{"compound": "AlClI3* → AlI3* + Cl* on Al/Co-terminated CoAl(110)", "method": "harmonic transition-state theory on rev-vdW-DF2", "remark": "this method missed its lab check on barriers; an adsorbate has partly split; a lower path, on which other bonds change too, may exist; the saddle is mainly another motion than the bond's breaking", "log10 of the backward rate constant in s⁻¹ (300 °C, per site at unit coverages)": -1.8}
{"compound": "P21/c Hf0.5Zr0.5O2 with 6.25% of the cations replaced by Al, charge-balanced by O vacancies at 1.56% site concentration", "system": "stress-free, one quasi-random Hf15Zr15Al2O63 cell", "method": "HSE06 on r2SCAN+rVV10 geometries", "remark": "not checked against measurements", "energy relative to the polar Pca21 phase [meV per formula unit]": -62.3}
{"compound": "gas-phase dissociation Si(tBu)Cl3⁺ → Si(tBu)Cl2⁺ + Cl", "method": "ωB97M-V//ωB97X-D3(BJ)", "remark": "not checked against measurements", "dissociation energy at 0 K [eV]": 2.34}
{"compound": "pristine tungsten (110) substrate", "system": "C atom (in C4F3; bonded to F and 2 C, and to W of the surface) of reacted hexafluorobutadiene (split into 3 × F (on W) and C4F3 (on W)), coverage 0.88 per nm²", "method": "RPBE ΔSCF on r2SCAN+rVV10 geometries", "remark": "not checked against measurements; other products may be lower", "core-level C 1s binding-energy shift (relative to C bonded to 2 C and F in gaseous C4F6, after adding the adsorbate-free surface's work function) [eV]": -3.01}
{"compound": "Mo (molybdenum)", "space_group": "Im-3m, No. 229", "system": "freestanding 1.1-nm-thick (100)-oriented thin film, 7 atomic layers, with 10.1 Cl atoms/nm² adsorbed in an ordered layer on the top face, 300 K, current along [001]", "method": "PBEsol on rescaled r2SCAN geometries", "remark": "not checked against measurements; the adsorbed atoms are so close that they probably repel and overlap", "ballistic conductance per width (Fermi level shifted by -0.2 eV) [G₀/nm]": 12.4, "ballistic conductance per width (Fermi level shifted by -0.1 eV) [G₀/nm]": 12.7, "ballistic conductance per width (Fermi level shifted by +0.1 eV) [G₀/nm]": 13.0, "ballistic conductance per width (Fermi level shifted by +0.2 eV) [G₀/nm]": 13.1}
{"compound": "dissociation of adsorbed C2H4 into 2 adsorbed CH2 on Si-terminated TiSi(210) (b < c < a setting)", "method": "r2SCAN+rVV10//rev-vdW-DF2", "remark": "not checked against measurements", "reaction energy (each species adsorbed separately) [eV]": -0.36}
{"compound": "gas-phase reaction HfMe4 + NH3 → HfMe3(NH2) + CH4", "method": "PBE0-D3(BJ)", "remark": "not checked against measurements", "reaction enthalpy at 298 K [kJ/mol]": -113.0, "reaction entropy at 298 K and 1 bar [J/(mol K)]": 7}
{"compound": "Al1 N1 Ti2", "space_group": "P6_3/mmc, No. 194", "system": "Cu-for-N substitution (Cu_N)", "method": "r2SCAN", "remark": "not checked against measurements", "solution energy (against bulk Cu and N2) [eV]": 7.65}
{"compound": "Si(111) with one F bonded to every outermost Si atom", "system": "etch step (*Si)2SiF2 + F2(g) → (*Si)SiF3 + *SiF (F2 breaking the Si-Si back bond; once the site has reacted with 1 F2), 1.15 nm² cell", "method": "rev-vdW-DF2//r2SCAN+rVV10", "remark": "not checked against measurements; a ligand bridges two atoms, which the equation doesn't show; an adsorbed atom starts beneath the surface; other bonds change too", "reaction energy (from the separated reactants to the product) [eV]": -6.02}
{"compound": "Zr-doped BaTiO3 perovskite (3 Zr replacing Ti per 8 f.u.)", "system": "one quasi-random cell, stress-free, space group Cm, pseudocubic axes a ≤ b ≤ c", "method": "LDA", "remark": "not checked against measurements; the cell is polar, so this may be a frozen ferroelectric's response; includes local shifts around the defects", "ionic polarization from formal charges [μC/cm²]": 16.7}
{"compound": "aqueous cleavage of the Si-O bond of SiF2-O in the ring SiF2O(SiH2O)3 (a cluster model of SiO2) by OH⁻", "system": "3 further explicit waters, etchant at 1 mol/L, associative path", "method": "PBE0-D3(BJ)/SMD//B3LYP-D4", "remark": "this method missed its lab check", "Gibbs energy barrier at 25 °C (largest rise from the reactants or any minimum reached first) [kJ/mol]": 56.8, "log10 of the Eyring rate per bond in s⁻¹ (25 °C, 1 mol/L of etchant)": 2.8}
{"compound": "aqueous half-reaction [Mn(OH)3(H2O)3] + e⁻ ⇌ [Mn(OH)3(H2O)]⁻ + 2 H2O", "method": "LC-ωPBE-D3(BJ)/SMD//B3LYP-D4 with no outer waters and a literature proton hydration energy", "remark": "the same calculation in ωB97M-V/SMD missed its lab check; the method's mean absolute error on like measurements is 0.44 V", "standard reduction potential vs SHE [V]": -0.08}
{"compound": "Pd(111)/wz-ZnO(0001)/Pd(111) heterostructure under short-circuit conditions", "system": "8 cation planes thick, fcc Pd strained to fit the film, abrupt single-domain model", "method": "r2SCAN+rVV10", "remark": "not checked against measurements; a band edge is near the Fermi level in r2SCAN+rVV10, so carriers may spill into the film", "out-of-plane zero-field polarization of the structure in the film's middle (counted from the layered hexagonal structure) [μC/cm²]": 85.6}
{"compound": "Sn(NMe2)4 adsorbed on α-cristobalite SiO2(101) with 4.9 single silanols per nm²", "system": "coverage 0.61 per nm², intact", "method": "r2SCAN+rVV10", "shortest hydrogen bond (O-H···N, from the surface's H to the acceptor) [Å]": 1.68, "largest change in Sn-N bond length on adsorption [Å]": 0.041, "largest change in C-N bond length on adsorption [Å]": 0.021}
{"compound": "α-Al2O3", "space_group": "R-3c", "system": "interstitial O, charge -1, spin 1/2, about C2 symmetry, nucleus: O with 4 Al at 1.82 to 1.99 Å, 2.16 Å from the atom with the most spin, mean of 2 alike", "method": "DD-PBE0 on HSE06 geometries", "remark": "this charge is never the stable one", "isotropic ¹⁷O hyperfine coupling a [MHz]": -27.6, "axial ¹⁷O hyperfine coupling b (A∥ = a + 2b) [MHz]": -6.66, "quadrupole coupling eQVzz/h of ¹⁷O [MHz]": 2.15, "net spin on the atom (in its Voronoi cell) [electrons]": 0.036}
{"compound": "gas-phase reaction B(OEt)3 → B(OH)(OEt)2 + C2H4", "method": "transition-state theory on r2SCAN-D4//PBE0-D3(BJ)", "remark": "not checked against measurements", "log10 of the high-pressure rate constant in s⁻¹ (200 °C)": -14.2, "log10 of the high-pressure rate constant in s⁻¹ (300 °C)": -9.2, "log10 of the high-pressure rate constant in s⁻¹ (400 °C)": -5.7}